Simulation summary

amorphous Si3N4 with NH2 and NH surface densities of 4.3 and 4.3 nm⁻², respectively, surface N atom (bonded to H and 2 Si, and to Ru of the adsorbate; donating an H bond to N; 2.0 Å below the adsorbate-free surface's top heavy atom) beside intact adsorbed RuO4, at a coverage of 0.86/nm² by r2SCAN on r2SCAN+rVV10 geometries (remark: one small patch, and a learned potential made the glass; the surface is metastable, as it has a lower form; a bond of the surface opens) => ground-state partial charge on N from Bader analysis -1.89 e, Bader charge of N with the core hole (hole charge included) -1.56 e
wurtzite AlN, Si substituting for Al, defect charge of -1 by DFT-r2SCAN => N Bader charge (mean of 3 atoms, 3.2 Å from defect centre) -2.40 e, Bader effective charge of an individual Al atom at a distance of 3.5 Å from the defect center 2.39 e, Al Bader charge (mean of 2 atoms, 3.6 Å from defect centre) 2.40 e, Bader effective charge of an individual Al atom at a distance of 4.8 Å from the defect center 2.40 e